Simulation summary

InNi3Sc4 [#166], cell parameters taken from Sc4Pd3In by PET-OMat-S (machine-learned potential) → B_0 63 GPa
CuNiCoZr [#47], cell parameters taken from TiCoNiCu by SevenNet-0 (machine-learned potential) → B_0 310 GPa
In2NbZr3C2 [#156] by PBEsol → B_0 134 GPa
MoNb2SiGe5 [#5] by PET-MAD-S 1.6 (machine-learned potential) → B_0 148 GPa
La4PTe2Se [#10] by r2SCAN → B_0 64 GPa
Al2Pd4Mg3 [#164] by PET-MAD-S 1.6 (machine-learned potential) → B_0 107 GPa
Nb3Ru4Al [R-3m] by HSE06 → B_0 262 GPa
Ti4C3Bi [#166] by PET-OMAD-S (machine-learned potential) → B_0 165 GPa
Sn4AgPd [#123] by PET-OMAD-S (machine-learned potential) → B_0 70 GPa
PbZn5Se6 [P3m1] by SevenNet-0 (machine-learned potential) → B_0 50 GPa
SnCdO3 [#148], cell parameters taken from MgSnO3 by PBEsol → B_0 230 GPa [lab value: unstrained SnCdO3 (phase not stated): bulk modulus 185 GPa]
ordered SrAuP0.5As0.5 [#187] by PBEsol → B_0 68 GPa
Mo3W2Al4 [#164] by EAM (force field) → B_0 171 GPa
RuPd3 [Pm-3m] by r2SCAN → B_0 222 GPa
Na2TiF6 [P-31m] by PET-MAD-S 1.6+D3(BJ) (machine-learned potential) → B_0 54 GPa
BiNa2Rb [#225] by PBEsol → B_0 17 GPa